First-principles data

We ran optB88-vdW//rev-vdW-DF2 on NH2 dissociation to NH + H on Mo(110) with 12.5 preadsorbed NH per nm² (1.12 nm² surface supercell) (remark: not checked against measurements; the layer rearranges into a higher form than its reference, and a lower one may exist) and found that its reaction energy (each species adsorbed separately) is -0.30 eV.
We ran r2SCAN+rVV10 on the reaction Ru(EtCp)2 → Ru(EtCp)* + EtCp* (Ru(EtCp)2 = bis(ethylcyclopentadienyl)ruthenium) on clean ruthenium (0001) surface (1.01 nm² surface unit cell) (remark: not checked against measurements) and found that its reaction energy (from the separated reactants to the adsorbed products) is -3.90 eV.